Relaxed structures from a DFT study of InP (P63mc); wurtzite structure, in tension along [0001]

They can include metastable forms, forms that only their symmetry keeps from distorting, and reference structures, such as a clean host or a free molecule. Many lattices were held, and may come from another functional.

The crystal (InP), relaxed in r2SCAN with its tensile strain held at 1% and its other strains free:
{"group": "P6_3mc", "cell": {"a": 4.159, "c": 6.913}, "sites": [["In", "2b", "1/3", "2/3", 0.0022], ["P", "2b", "1/3", "2/3", 0.3748]]}

The crystal (InP), relaxed in r2SCAN with its tensile strain held at 2.5% and its other strains free:
{"group": "P6_3mc", "cell": {"a": 4.147, "c": 7.016}, "sites": [["In", "2b", "1/3", "2/3", 0.0034], ["P", "2b", "1/3", "2/3", 0.3736]]}

The crystal (InP), relaxed in r2SCAN with its tensile strain held at 5% and its other strains free:
{"group": "P6_3mc", "cell": {"a": 4.128, "c": 7.187}, "sites": [["In", "2b", "1/3", "2/3", 0.0051], ["P", "2b", "1/3", "2/3", 0.3719]]}

The crystal (InP), relaxed in r2SCAN with its tensile strain held at 7.5% and its other strains free:
{"group": "P6_3mc", "cell": {"a": 4.113, "c": 7.358}, "sites": [["In", "2b", "1/3", "2/3", 0.0061], ["P", "2b", "1/3", "2/3", 0.3709]]}

The crystal (InP), relaxed in r2SCAN with its tensile strain held at 10% and its other strains free:
{"group": "P6_3mc", "cell": {"a": 4.102, "c": 7.529}, "sites": [["In", "2b", "1/3", "2/3", 0.0065], ["P", "2b", "1/3", "2/3", 0.3705]]}

The crystal (InP), relaxed in r2SCAN with its tensile strain held at 12.5% and its other strains free:
{"group": "P6_3mc", "cell": {"a": 4.094, "c": 7.7}, "sites": [["In", "2b", "1/3", "2/3", 0.006], ["P", "2b", "1/3", "2/3", 0.371]]}

The crystal (InP), relaxed in r2SCAN with its tensile strain held at 15% and its other strains free:
{"group": "P6_3mc", "cell": {"a": 4.091, "c": 7.871}, "sites": [["In", "2b", "1/3", "2/3", 0.0046], ["P", "2b", "1/3", "2/3", 0.3724]]}

The crystal (InP), relaxed in r2SCAN with its tensile strain held at 17.5% and its other strains free:
{"group": "P6_3mc", "cell": {"a": 4.094, "c": 8.042}, "sites": [["In", "2b", "1/3", "2/3", 0.0019], ["P", "2b", "1/3", "2/3", 0.3751]]}

The crystal (InP), relaxed in r2SCAN with its tensile strain held at 20% and its other strains free:
{"group": "P6_3mc", "cell": {"a": 4.103, "c": 8.214}, "sites": [["In", "2b", "1/3", "2/3", 0.9977], ["P", "2b", "1/3", "2/3", 0.3793]]}

The crystal (InP), relaxed in r2SCAN with its tensile strain held at 16.05% and its other strains free:
{"group": "P6_3mc", "cell": {"a": 4.092, "c": 7.943}, "sites": [["In", "2b", "1/3", "2/3", 0.0035], ["P", "2b", "1/3", "2/3", 0.3735]]}

The crystal (InP), relaxed in PBEsol with its tensile strain held at 1% and its other strains free:
{"group": "P6_3mc", "cell": {"a": 4.14, "c": 6.879}, "sites": [["In", "2b", "1/3", "2/3", 0.0022], ["P", "2b", "1/3", "2/3", 0.3748]]}

The crystal (InP), relaxed in PBEsol with its tensile strain held at 2.5% and its other strains free:
{"group": "P6_3mc", "cell": {"a": 4.127, "c": 6.981}, "sites": [["In", "2b", "1/3", "2/3", 0.0035], ["P", "2b", "1/3", "2/3", 0.3735]]}

The crystal (InP), relaxed in PBEsol with its tensile strain held at 5% and its other strains free:
{"group": "P6_3mc", "cell": {"a": 4.107, "c": 7.151}, "sites": [["In", "2b", "1/3", "2/3", 0.0053], ["P", "2b", "1/3", "2/3", 0.3717]]}

The crystal (InP), relaxed in PBEsol with its tensile strain held at 7.5% and its other strains free:
{"group": "P6_3mc", "cell": {"a": 4.091, "c": 7.321}, "sites": [["In", "2b", "1/3", "2/3", 0.0065], ["P", "2b", "1/3", "2/3", 0.3705]]}

The crystal (InP), relaxed in PBEsol with its tensile strain held at 10% and its other strains free:
{"group": "P6_3mc", "cell": {"a": 4.079, "c": 7.492}, "sites": [["In", "2b", "1/3", "2/3", 0.0071], ["P", "2b", "1/3", "2/3", 0.3699]]}

The crystal (InP), relaxed in PBEsol with its tensile strain held at 12.5% and its other strains free:
{"group": "P6_3mc", "cell": {"a": 4.069, "c": 7.662}, "sites": [["In", "2b", "1/3", "2/3", 0.0071], ["P", "2b", "1/3", "2/3", 0.3699]]}

The crystal (InP), relaxed in PBEsol with its tensile strain held at 15% and its other strains free:
{"group": "P6_3mc", "cell": {"a": 4.065, "c": 7.832}, "sites": [["In", "2b", "1/3", "2/3", 0.0059], ["P", "2b", "1/3", "2/3", 0.3711]]}

The crystal (InP), relaxed in PBEsol with its tensile strain held at 20% and its other strains free:
{"group": "P6_3mc", "cell": {"a": 4.075, "c": 8.173}, "sites": [["In", "2b", "1/3", "2/3", 0.0001], ["P", "2b", "1/3", "2/3", 0.3769]]}

The crystal (InP), relaxed in PBEsol with its tensile strain held at 18.75% and its other strains free:
{"group": "P6_3mc", "cell": {"a": 4.07, "c": 8.088}, "sites": [["In", "2b", "1/3", "2/3", 0.002], ["P", "2b", "1/3", "2/3", 0.375]]}

The crystal (InP), relaxed in PBEsol with its tensile strain held at 17.5% and its other strains free:
{"group": "P6_3mc", "cell": {"a": 4.067, "c": 8.003}, "sites": [["In", "2b", "1/3", "2/3", 0.0035], ["P", "2b", "1/3", "2/3", 0.3735]]}

The crystal (InP), relaxed in PBEsol with its tensile strain held at 16.69% and its other strains free:
{"group": "P6_3mc", "cell": {"a": 4.066, "c": 7.947}, "sites": [["In", "2b", "1/3", "2/3", 0.0044], ["P", "2b", "1/3", "2/3", 0.3726]]}

The crystal (InP), relaxed in RPBE with its tensile strain held at 1% and its other strains free:
{"group": "P6_3mc", "cell": {"a": 4.24, "c": 7.036}, "sites": [["In", "2b", "1/3", "2/3", 0.0018], ["P", "2b", "1/3", "2/3", 0.3752]]}

The crystal (InP), relaxed in RPBE with its tensile strain held at 2.5% and its other strains free:
{"group": "P6_3mc", "cell": {"a": 4.229, "c": 7.141}, "sites": [["In", "2b", "1/3", "2/3", 0.0029], ["P", "2b", "1/3", "2/3", 0.3741]]}

The crystal (InP), relaxed in RPBE with its tensile strain held at 5% and its other strains free:
{"group": "P6_3mc", "cell": {"a": 4.214, "c": 7.315}, "sites": [["In", "2b", "1/3", "2/3", 0.0042], ["P", "2b", "1/3", "2/3", 0.3728]]}

The crystal (InP), relaxed in RPBE with its tensile strain held at 7.5% and its other strains free:
{"group": "P6_3mc", "cell": {"a": 4.201, "c": 7.489}, "sites": [["In", "2b", "1/3", "2/3", 0.005], ["P", "2b", "1/3", "2/3", 0.372]]}

The crystal (InP), relaxed in RPBE with its tensile strain held at 10% and its other strains free:
{"group": "P6_3mc", "cell": {"a": 4.191, "c": 7.663}, "sites": [["In", "2b", "1/3", "2/3", 0.005], ["P", "2b", "1/3", "2/3", 0.372]]}

The crystal (InP), relaxed in RPBE with its tensile strain held at 12.5% and its other strains free:
{"group": "P6_3mc", "cell": {"a": 4.187, "c": 7.838}, "sites": [["In", "2b", "1/3", "2/3", 0.0039], ["P", "2b", "1/3", "2/3", 0.3731]]}

The crystal (InP), relaxed in RPBE with its tensile strain held at 17.5% and its other strains free:
{"group": "P6_3mc", "cell": {"a": 4.19, "c": 8.186}, "sites": [["In", "2b", "1/3", "2/3", 0.9983], ["P", "2b", "1/3", "2/3", 0.3787]]}

The crystal (InP), relaxed in RPBE with its tensile strain held at 16.25% and its other strains free:
{"group": "P6_3mc", "cell": {"a": 4.188, "c": 8.099}, "sites": [["In", "2b", "1/3", "2/3", 0.0001], ["P", "2b", "1/3", "2/3", 0.3769]]}

The crystal (InP), relaxed in RPBE with its tensile strain held at 15% and its other strains free:
{"group": "P6_3mc", "cell": {"a": 4.186, "c": 8.012}, "sites": [["In", "2b", "1/3", "2/3", 0.0016], ["P", "2b", "1/3", "2/3", 0.3754]]}
